1. Pd2NiIn (space group P4/mmm): MS1 E_form -0.32 eV/atom